Simulation summary

With DFT-HSE06, we obtain for an oxygen vacancy with F added, close to the interface between Al2O3 and In-terminated InP(001) (0.1 Å into the amorphous Al2O3 from interface 1, the upper cation-terminated (001) face of InP against Al2O3) (remark: one site in one model; includes a wider rearrangement of the stack; not checked against measurements) an E_bind(F) referenced to F interstitial 5.8 Å deep in a-Al2O3, EF = (EV + EC)/2 of InP, positive for binding of 2.93 eV and a F binding energy (positive if bound) relative to interstitial F 5.8 Å into amorphous Al2O3, Fermi level at the CBM of InP of 1.61 eV.